Simulation summary

HSE06 gives Cd substituting for Zn (site 1 of 5) in Mg3Zn5Se4Te4 (Pm) (1 in 10) (remark: doubtful: it includes the strain energy of another functional's geometry) a substitution energy E_sub of 0.12 eV. PET-MAD-S 1.6+D3(BJ) (machine-learned potential) gives KRb3Ge2I8 (Amm2) a volume per atom of 43.4 Å3/atom.